HSE run on C15b MgCu4Sn, -1% biaxial strain in the (001) plane finished: calculated E_gap = 0.0 eV
B1WC run on beryllium selenide (#164) finished: calculated E_gap = 3.8 eV; vs lab value: BeSe (F-43m): band gap = 4.2 eV
HSE run on ordered BaSe0.25Te0.75 (#47), -2.4% biaxial strain in the (001) plane finished: calculated E_gap = 2.2 eV
LDA run on TiNb2 (#63) finished: calculated E_gap = 0.0 eV
HSE run on RbBr2 (#12) finished: calculated E_gap = 3.3 eV
GGA-PBEsol run on YScF6 (#225), on the lattice of YGaF6 finished: calculated E_gap = 7.3 eV
TASK run on MgCdSSe (P3m1) finished: calculated E_gap = 2.8 eV
HSE run on NaCaAt3 (#194), at 3 GPa finished: calculated E_gap = 2.3 eV
M06-SX run on CdGePAs (#24) finished: calculated E_gap = 1.2 eV
TASK run on TiPtSi (F-43m), +1% biaxial strain in the (110) plane finished: calculated E_gap = 1.1 eV
DD-r2SCANH run on MgZnSi2Sb3P (#1), -0.8% uniaxial strain along [001] finished: calculated E_gap = 1.2 eV
WC run on NiAs-type barium oxide (#194), +2.4% uniaxial strain along [1-100] finished: calculated E_gap = 2.3 eV; vs lab value: unstrained BaO (NaCl structure, Fm-3m): band gap = 3.98 eV (2 K, direct, at X)